Computed values

1. bixbyite In2O3 (Ia-3), H–O defect pair (H_i–O_i), charge -1, atom: In with 6 O at 2.03 to 2.22 Å, 4.2 Å from the defect: r2SCAN Bader charge of In (ground state) 1.93 e, change in the Bader charge of In (from the perfect crystal) -0.01 e
2. ZnO (P63mc), In on Zn's site at the I2 stacking fault on (0001), charge +1: r2SCAN Bader charge of In (on the site nearest the fault plane) 1.82 e, distance from In to its nearest atom (on the site nearest the fault plane) 2.059 Å, Bader charge of In (far from the fault) 1.84 e, distance from In to its nearest atom (far from the fault) 2.056 Å
3. In single atom on free-standing 1L h-BN with a 5-7-7-5 Stone-Wales defect, initial adsorption site, atom arriving from below: r2SCAN+rVV10 (remark: the atom heals the defect) Bader charge of In 0.06 e, Hirshfeld moment of In 0.81 μB, net spin moment 1 μB, shortest In-N distance 2.98 Å, shortest In-B distance 3.28 Å
4. InP, O–H defect pair (O_P–H_i), net charge +2 e: r2SCAN Bader charge of In (mean over 2 atoms 2.4 Å from the defect's centre) 0.96 e, Bader charge of In (one atom 2.9 Å from the defect's centre) 0.81 e, Bader charge of P (mean over 2 atoms 3.3 Å from the defect's centre) -0.83 e, Bader charge of P (one atom 3.4 Å from the defect's centre) -0.83 e, Bader charge of In (one atom 3.9 Å from the defect's centre) 0.83 e, Bader charge of In (mean over 2 atoms 4.0 Å from the defect's centre) 0.83 e
5. bare Ru(0001), In atom (in C2H6In; bonded to 2 C, and to 3 Ru of the surface) of the adsorbed product of the step InMe3 → InMe2* + Me*, coverage 0.99 per nm²: r2SCAN on r2SCAN+rVV10 geometries (remark: the product may have lower forms) Bader charge of In (ground state) 0.85 e, Bader charge of In (with the core hole, counting its charge) 0.94 e, adsorbate's gain of Bader electrons with the core hole (which overstates the charge transfer) 0.89
6. silanol-terminated SiO2 (α-cristobalite, (101) face) with 4.9 single ≡Si–OH sites per nm², In atom (in C2H6InO3; bonded to 2 O and C, and to 2 O of the surface) of the adsorbed product of the step O-InMe2* + O3 → O-InMe(OOOMe)* (earlier: InMe3 binds at O-H and loses Me as CH4), 0.61 nm⁻² coverage: r2SCAN on r2SCAN+rVV10 geometries (remark: the product may have lower forms) Bader charge of In (ground state) 1.67 e, Bader charge of In (with the core hole, counting its charge) 2.10 e, adsorbate's gain of Bader electrons with the core hole (which overstates the charge transfer) 0.20
7. SiC (F-43m), In_Si at the (111) intrinsic stacking fault, net charge -1 e: r2SCAN (VASP) Bader charge of In (on the site nearest the fault plane) 1.2 e, shortest In-C distance (on the site nearest the fault plane) 2.125 Å, displacement of In off its site (on the site nearest the fault plane) 0.01 Å, Bader charge of In (far from the fault) 1.2 e, shortest In-C distance (far from the fault) 2.122 Å, displacement of In off its site (far from the fault) 0.00 Å
8. bare amorphous InGaZnO4, surface In atom (bonded to 3 O, and to C of the adsorbate; 0.5 Å below the adsorbate-free surface's top heavy atom) beside reacted ZnMe2 (split into CH3Zn (on O) and CH3 (on In)), coverage 0.86 per nm²: r2SCAN on r2SCAN+rVV10 geometries (remark: one small patch, and a learned potential made the glass; other products may be lower) Bader charge of In (ground state) 1.63 e, Bader charge of In (with the core hole, counting its charge) 2.05 e